* Sn2PbSrO6 (space group I-42m, no. 121), (100) in-plane biaxial strain of -1.5%: LDA electron band mass 0.42 m_e
* ordered Ta0.5Nb0.5W3 (space group Cmmm, no. 65): PBEsol E_f -0.08 eV atom⁻¹